DFT results

Task: estimate the PBEsol ΔSCF on HSE06 geometries result for a Ge atom (bonded to 3 Si at 2.40 to 2.49 Å; 2.1 Å from the defect's centre; 7.8 Å into the Si0.5Ge0.5 from the other interface) at a Si vacancy (charge -1; spin moment 1 μB; 7.7 Å into the Si0.5Ge0.5 from the interface) in a stack of commensurately grown Si0.5Ge0.5 on the (001) surface of silicon (remark: atoms' shifts narrowly missed their lab check; one small model of the interface).
Answer: initial-state Ge 2p binding energy shift relative to the same atom in the defect-free structure -0.53 eV and core-hole screening contribution to the Ge 2p shift with respect to the same atom in the absence of the defect -0.21 eV